formula & symmetry & system & functional & remark & ¹⁷O hyperfine coupling (Axx + Ayy + Azz)/3 [MHz] & anisotropic ¹⁷O hyperfine coupling constant b (A∥ = a + 2b) [MHz] & e²qQ/h for ¹⁷O [MHz] & N↑ − N↓ in the atom's Voronoi cell [electrons] \\
\hline
InGaZnO4 & P2/m & interstitial O, Ga and Zn ordered in rows, charge -1, spin 1/2, about Cs symmetry, nucleus: O with 1 Ga at 1.96 Å and 3 In at 2.12 to 2.34 Å, 4.45 Å from the atom with the most spin & PBEsol on HSE06 geometries & this charge is never the stable one; the state is in doubt & -27.5 & -13.8 & 1.27 & 0.085 \\